{"compound": "gaseous [Ca(Me-amd)2]2", "system": "Me-amd: N,N'-dimethylacetamidinato", "method": "PBE0-D3(BJ)", "r_min(Ca–N), centre to ligand [angstrom]": 2.340, "upper end of the range of central Ca to ligand N distances [angstrom]": 2.572, "IAO net atomic charge on the central calcium atom [e]": 1.74, "net atomic charge of the central calcium atom by Bader partitioning [e]": 1.58, "M···M distance (M = central atom) [angstrom]": 3.105}